Task: estimate the MACE-MPA-0 (machine-learned potential) result for rutile GeO2 (P42/mnm) (+1.5% biaxial strain in the (110) plane).
Answer: lowest optical phonon frequency at Γ (imaginary shown as negative) 166.4 cm^-1

Q: What does LCBOP (force field) give for hexagonal diamond (carbon) (+1% biaxial strain in the (0001) plane)?
A: The lowest optical phonon frequency at Γ (imaginary shown as negative) is 691.9 cm^-1.

Task: estimate the MACE-MPA-0 (machine-learned potential) result for ordered Mg0.2Zn0.8O (I-4, #82).
Answer: lowest optical phonon frequency at Γ (imaginary shown as negative) 126.8 cm^-1

Task: estimate the DFT (PBE) result for GaAl2PAs2 (I-4m2) (+2% biaxial strain in the (001) plane).
Answer: lowest optical phonon frequency at Γ (imaginary shown as negative) 84.50 cm^-1